tetragonal Ag2Zn5Al intermetallic [#139] by MACE-MPA-0 (machine-learned potential) → isotropic shear modulus μ (Hill approximation) 16.26 GPa, VRH Young's modulus 45.39 GPa, elastic constant C11 93.59 GPa, elastic constant C12 66.35 GPa, elastic constant C13 59.03 GPa, elastic constant C33 99.33 GPa
monoclinic silver cadmium aluminum telluride AgCdAlTe3 [#8] by PBEsol → isotropic shear modulus μ (Hill approximation) 15.64 GPa, VRH Young's modulus 42.17 GPa, isotropic Poisson ratio (VRH) 0.348, polycrystalline longitudinal sound velocity 3.471 km s⁻¹, S-wave velocity of the polycrystalline material 1.676 km s⁻¹
Ti2PtNiGe2 [R3m] by SevenNet-l3i5 (machine-learned potential) → isotropic shear modulus μ (Hill approximation) 45.84 GPa, VRH Young's modulus 125.0 GPa, elastic constant C11 209.7 GPa, elastic constant C12 119.0 GPa, elastic constant C13 121.0 GPa, elastic constant C33 234.6 GPa
cubic SrCa3Rh intermetallic [#221] by PET-OMAD-S (machine-learned potential) → isotropic shear modulus μ (Hill approximation) 18.16 GPa, VRH Young's modulus 44.39 GPa, elastic constant C11 63.87 GPa, elastic constant C12 8.04 GPa, elastic constant C44 13.52 GPa, isotropic Poisson ratio (VRH) 0.222
MgRhPdGa [F-43m] by PET-OMAD-S (machine-learned potential) → isotropic shear modulus μ (Hill approximation) 35.26 GPa, VRH Young's modulus 97.87 GPa, elastic constant C11 156.2 GPa, elastic constant C12 139.8 GPa, elastic constant C44 82.50 GPa, isotropic Poisson ratio (VRH) 0.388
hexagonal lanthanum zinc silicide LaZnSi [#194] by MACE-MPA-0 (machine-learned potential) → isotropic shear modulus μ (Hill approximation) 49.82 GPa, VRH Young's modulus 120.2 GPa, elastic constant C11 148.5 GPa, elastic constant C12 34.09 GPa, elastic constant C13 37.86 GPa, elastic constant C33 103.8 GPa
orthorhombic HfV3CN2 [#44] by MACE-MPA-0 (machine-learned potential) → isotropic shear modulus μ (Hill approximation) 89.11 GPa, VRH Young's modulus 234.4 GPa, isotropic Poisson ratio (VRH) 0.315, polycrystalline longitudinal sound velocity 6.365 km s⁻¹, S-wave velocity of the polycrystalline material 3.306 km s⁻¹, Debye temperature (elastic) 498.3 K
orthorhombic ordered Sr2Sb0.5As0.5 [#63] by MACE-MPA-0 (machine-learned potential) → isotropic shear modulus μ (Hill approximation) 17.85 GPa, VRH Young's modulus 44.00 GPa, highest zone-center phonon frequency of the computed cell 133.7 1/cm, alloy formation enthalpy from the I4/mmm parent compounds Sr2Sb and Sr2As 12.09 meV/atom, isotropic Poisson ratio (VRH) 0.232, polycrystalline longitudinal sound velocity 3.473 km s⁻¹
orthorhombic strontium manganese oxide Sr2MnO3 [#71] by rigid-ion Morse (force field) (remark: doubtful: it relaxed to a cell whose proportions differ from the given one's by over 8%) → isotropic shear modulus μ (Hill approximation) 35.85 GPa, VRH Young's modulus 92.90 GPa, isotropic Poisson ratio (VRH) 0.296, polycrystalline longitudinal sound velocity 5.007 km s⁻¹, S-wave velocity of the polycrystalline material 2.696 km s⁻¹, Debye temperature (elastic) 358.6 K
hexagonal rubidium sodium scandium sulfide RbNaSc2S4 [#187] by PET-OMAD-S (machine-learned potential) → isotropic shear modulus μ (Hill approximation) 30.26 GPa, VRH Young's modulus 76.07 GPa, elastic constant C11 100.6 GPa, elastic constant C12 30.49 GPa, elastic constant C13 27.71 GPa, elastic constant C33 96.20 GPa
monoclinic ordered AlP0.25As0.75 [#6] by GFN1-xTB (tight binding) → isotropic shear modulus μ (Hill approximation) 30.48 GPa, VRH Young's modulus 79.56 GPa, isotropic Poisson ratio (VRH) 0.305, Vickers hardness (empirical model) 4.602 GPa, polycrystalline longitudinal sound velocity 5.567 km s⁻¹, S-wave velocity of the polycrystalline material 2.948 km s⁻¹
hexagonal LaPdPb intermetallic [#186] by PET-OMAD-S (machine-learned potential) → isotropic shear modulus μ (Hill approximation) 18.43 GPa, VRH Young's modulus 50.70 GPa, elastic constant C11 110.4 GPa, elastic constant C12 87.13 GPa, elastic constant C13 52.32 GPa, elastic constant C33 64.23 GPa
tetragonal Y2LuRu2In intermetallic [#139] by PET-MAD-S 1.6 (machine-learned potential) → isotropic shear modulus μ (Hill approximation) 46.06 GPa, VRH Young's modulus 117.9 GPa, highest zone-center phonon frequency of the computed cell 209.2 1/cm, alloy formation enthalpy from the P4/mmm parent compounds Y3Ru2In and Lu3Ru2In 9.023 meV/atom, isotropic Poisson ratio (VRH) 0.280, polycrystalline longitudinal sound velocity 4.154 km s⁻¹
Zr2TiVN4 [P3m1] by PET-OMat-S (machine-learned potential) → isotropic shear modulus μ (Hill approximation) 105.4 GPa, VRH Young's modulus 276.2 GPa, elastic constant C11 424.9 GPa, elastic constant C12 133.2 GPa, elastic constant C13 143.5 GPa, elastic constant C33 493.7 GPa
triclinic hafnium zirconium carbide Hf3Zr3C [#1] by PET-MAD-S 1.6 (machine-learned potential) → isotropic shear modulus μ (Hill approximation) 58.02 GPa, VRH Young's modulus 144.1 GPa, highest zone-center phonon frequency of the computed cell 523.7 1/cm, alloy formation enthalpy from the P-31m parent compounds Hf6C and Zr6C -0.077 meV/atom, isotropic Poisson ratio (VRH) 0.242, polycrystalline longitudinal sound velocity 4.259 km s⁻¹
TiRh4Al3 [I4/mmm] by MACE-MPA-0 (machine-learned potential) → isotropic shear modulus μ (Hill approximation) 77.83 GPa, VRH Young's modulus 207.0 GPa, elastic constant C11 316.8 GPa, elastic constant C12 116.5 GPa, elastic constant C13 168.9 GPa, elastic constant C33 285.9 GPa
monoclinic Cd3Zn2Se3STe [#8] by PBEsol → isotropic shear modulus μ (Hill approximation) 19.49 GPa, VRH Young's modulus 52.23 GPa, highest zone-center phonon frequency of the computed cell 299.1 1/cm, alloy formation enthalpy from the Imm2 parent compounds Cd3Zn2Se4Te and Cd3Zn2S4Te -0.112 meV/atom, isotropic Poisson ratio (VRH) 0.340, polycrystalline longitudinal sound velocity 3.812 km s⁻¹
Hf4GaC2Se [P-6m2] by PET-OMAD-S (machine-learned potential) → isotropic shear modulus μ (Hill approximation) 101.1 GPa, VRH Young's modulus 246.1 GPa, elastic constant C11 271.8 GPa, elastic constant C12 78.58 GPa, elastic constant C13 89.03 GPa, elastic constant C33 251.2 GPa
orthorhombic niobium tungsten ruthenium carbide NbW2RuC4 [#35] by PET-OMat-S (machine-learned potential) → isotropic shear modulus μ (Hill approximation) 202.2 GPa, VRH Young's modulus 504.2 GPa, isotropic Poisson ratio (VRH) 0.247, polycrystalline longitudinal sound velocity 7.101 km s⁻¹, S-wave velocity of the polycrystalline material 4.116 km s⁻¹, Debye temperature (elastic) 619.0 K
rhombohedral zinc bismuth titanium oxide ZnBi2TiO6 [#146] by PBEsol → isotropic shear modulus μ (Hill approximation) 28.74 GPa, VRH Young's modulus 78.86 GPa, elastic constant C11 207.8 GPa, elastic constant C12 127.1 GPa, elastic constant C13 47.61 GPa
orthorhombic rubidium mercury indium selenide RbHg2InSe4 [#23] by PBEsol → isotropic shear modulus μ (Hill approximation) 9.32 GPa, VRH Young's modulus 23.81 GPa, isotropic Poisson ratio (VRH) 0.278, polycrystalline longitudinal sound velocity 2.227 km s⁻¹, S-wave velocity of the polycrystalline material 1.235 km s⁻¹
half-Heusler LiCaP by LDA → isotropic shear modulus μ (Hill approximation) 21.21 GPa, VRH Young's modulus 55.37 GPa, elastic constant C11 91.53 GPa, elastic constant C12 25.44 GPa, elastic constant C44 15.64 GPa
rhombohedral indium gallium aluminum antimonide InGa2Al2Sb5 [#160] by PET-OMat-S (machine-learned potential) → isotropic shear modulus μ (Hill approximation) 24.65 GPa, VRH Young's modulus 61.99 GPa, elastic constant C11 78.44 GPa, elastic constant C12 25.94 GPa, elastic constant C13 21.40 GPa, elastic constant C33 88.51 GPa
orthorhombic Ca2AlNO2 [#36] by PBEsol → isotropic shear modulus μ (Hill approximation) 30.92 GPa, VRH Young's modulus 84.75 GPa, isotropic Poisson ratio (VRH) 0.370, polycrystalline longitudinal sound velocity 7.167 km s⁻¹, S-wave velocity of the polycrystalline material 3.251 km s⁻¹